- triclinic FeSi4As3P (P1, #1): HSE06 hybrid DFT average volume per atom 17.2 Å3/atom
- tetragonal intermetallic Mn8In (I4/mmm, #139): BEEF-vdW electronic density of states near the Fermi level (within about 0.4 eV) 1.283 states/eV per atom
- tetragonal intermetallic ZrTiZnGa (I-4m2, #119): DFT (PBEsol) electronic density of states near the Fermi level (within about 0.4 eV) 0.763 states/eV per atom
- tin nickel fluoride Sn2NiF6, Ga incorporated on the Ni sublattice in a sheet, on 1 of 4 sublattice sites: r2SCAN meta-GGA total magnetic moment per cell 5 μB, maximum atom-resolved spin moment 1.510 μB
- monoclinic barium tantalum oxide Ba2Ta2O7 (C2/m, #12), (110) face, 12.4 Å thick: HSE06 hybrid DFT calculated E_g (direct) 5.403 eV
- cubic magnesium rhodium antimonide MgRhSb (F-43m, #216): PET-OMat-S (machine-learned potential) bulk modulus B_0 91 GPa
- rhombohedral silver gold indium oxide Ag3AuIn4O8 (R-3m, #166): OFR2 (remark: doubtful: it includes the strain energy of another functional's geometry) formation energy from the elements -1.15 eV atom⁻¹
- hafnium monosilicide, (001) slab, ~8 Å thick, outermost Hf replaced by Pt: DFT (PBEsol) electronic density of states near the Fermi level (within about 0.2 eV) 0.695 states/eV per atom
- rhombohedral Bi2Sb2Te3 (R-3m, #166), neutral antisite Te on the Sb sublattice, 28-atom supercell, referenced to the pure elements: MS0 (remark: doubtful: it includes the strain energy of another functional's geometry) energy of formation 0.76 eV
- LaSc5Zn4 (P4/mmm): r2SCAN meta-GGA formation energy from the elements -0.32 eV atom⁻¹
- tetragonal magnesium lanthanum iridium germanide MgLaIrGe2 (I-4m2, #119): HSE06 hybrid DFT (remark: doubtful: it includes the strain energy of another functional's geometry) formation energy from the elements -0.75 eV atom⁻¹
- triclinic FrCs3H4O4 (P1, #1): PET-MAD-S 1.6 (machine-learned potential) average volume per atom 18.8 Å3/atom
- tetragonal magnesium iridium germanide MgIrGe (P4/nmm, #129): PET-OMat-S (machine-learned potential) average volume per atom 17.6 Å3/atom
- tetragonal rutile vanadium dioxide: PBEsol+DMFT long-time d-shell moment in the paramagnet (maximum over sites) 0.654 μB, instantaneous d-shell moment (maximum over sites) 1.573 μB
- rhombohedral hafnium sulfide Hf5S8 (R-3m, #166), N incorporated on the S sublattice (3-fold site), on 1 of 16 sublattice sites: DFT (PBEsol) energy of substitution 0.28 eV
- orthorhombic copper platinum bismuth sulfide CuPtBiS3 (P212121, #19), (001) face, 12.5 Å thick: r2SCAN meta-GGA surface energy σ 0.35 J m-2
- trigonal Al3NP2 (P3m1, #156), neutral N vacancy (4-fold site), 36 atoms per supercell: DFT (PBEsol) (remark: doubtful) total magnetic moment per cell 0.250 μB, maximum atom-resolved spin moment 0.008 μB
- ordered Ga0.5Al0.5N, (010) slab, ~8 Å thick, outermost Ga replaced by In: DFT (PBEsol) electron affinity χ 2.36 eV
- tetragonal intermetallic La2Pt2In (P4/mbm, #127): PET-MAD-S 1.6 (machine-learned potential) lowest ω_opt(Γ) (< 0 if imaginary) 26.63 cm^-1
- monoclinic InGa6PN3Sb3 (Cm, #8): r2SCAN meta-GGA (remark: doubtful: the cell and its end members may not have kept one structure) mixing enthalpy with respect to Cm InGa6P4Sb3 and Cm InGa6N4Sb3 67.95 meV per atom
- monoclinic silver thallium telluride AgTl3Te2 (P21/c, #14), (010) face, 11.1 Å thick: DFT (PBEsol) IP 4.60 eV
- tetragonal intermetallic Au2PdSn (I-4m2, #119): r2SCAN meta-GGA electronic density of states near the Fermi level (within about 0.4 eV) 0.430 states/eV per atom
- trigonal ordered CdS0.25Se0.75 (P3m1, #156), Hg incorporated on the Cd sublattice (site 3 of 8), on 1 of 24 sublattice sites: HSE06 hybrid DFT calculated largest gap near E_F 1.478 eV, calculated gap between the highest occupied and lowest unoccupied levels 1.478 eV
- monoclinic RuNiGeSi (P21, #4): r2SCAN meta-GGA average volume per atom 12.7 Å3/atom